[DFT-PBEsol] Li4SrAs2 [R-3m], (11-20) surface, 4.4 Å film: E_vac − E_CBM = 2.4 eV
[r2SCAN+SOC] NaBaAgSnSe4 [I-4], (100) surface, 7.4 Å film: E_vac − E_CBM = 3.6 eV